Calculated properties

crystal	case	theory	remark	⁶⁷Zn quadrupole coupling constant (C_Q) [MHz]	quadrupole asymmetry parameter η
low-density amorphous InGaZnO4 (4.75 g/cm³)	Zn atom (bonded to 4 O at 1.90 to 2.05 Å), defect-free, quenched sample 7	r²SCAN	such values missed their lab check; a learned potential made the glass	23.0	0.81